Simulation summary

- TiCrC2 [#194]: GGA-PBEsol net magnetization 0.00 Bohr magnetons per atom